ωB97M-V//ωB97X-D3(BJ) gives the gas-phase dissociative ionization e⁻ + Mn(OH)(acac) → Mn(acac) + OH⁺ + 2 e⁻ (acac: acetylacetonato) (remark: not checked against measurements) an Eth (thermochemical, 0 K) of 17.41 eV.
B2GP-PLYP-D3(BJ)//ωB97X-D3(BJ) predicts that the gas-phase dissociative ionization e⁻ + WO(NMe2) → WO + NMe2⁺ (rearranged) + 2 e⁻ (remark: not checked against measurements; a ground state's spin is unsure) has an Eth (thermochemical, 0 K) of 9.33 eV.
r2SCAN-D4//ωB97X-D3(BJ) gives the gas-phase ion-pair formation e⁻ + YH(NMe2)2 → Y(NMe2)2⁺ + H⁻ + e⁻ (remark: not checked against measurements) an Eth (thermochemical, 0 K) of 7.40 eV.
CCSD(T)//ωB97X-D3(BJ) gives dissociative ionization of gas-phase PtCl₂(CO)₂ by electron impact to give PtCl(CO)₂⁺ + Cl + 2e⁻ (remark: not checked against measurements) an Eth (thermochemical, 0 K) of 11.75 eV.
PBE0-D3(BJ)//ωB97X-D3(BJ) gives the gas-phase dissociative electron attachment e⁻ + NbCl4(NHtBu) → NbCl3(NHtBu) + Cl⁻ (remark: not checked against measurements) an Eth (thermochemical, 0 K) of -0.58 eV.
ωB97M-V//ωB97X-D3(BJ) gives the gas-phase dissociative electron attachment e⁻ + MgCp(NHtBu) → MgCp + NHtBu⁻ (remark: not checked against measurements) an Eth (thermochemical, 0 K) of 2.66 eV.
B2GP-PLYP-D3(BJ)//ωB97X-D3(BJ) gives the gas-phase dissociative ionization e⁻ + CoCp(CO)(py) → CoCp(CO) + pyridine⁺ + 2 e⁻ (py: pyridine) (remark: not checked against measurements; a ground state's spin is unsure; spin-contaminated) an Eth (thermochemical, 0 K) of 9.08 eV.
B2GP-PLYP-D3(BJ)//ωB97X-D3(BJ) predicts that the gas-phase dissociative electron attachment e⁻ + As(NEtMe)2(OH) → As(NEtMe)(OH)⁻ + NEtMe (remark: not checked against measurements) has an Eth (thermochemical, 0 K) of 1.75 eV.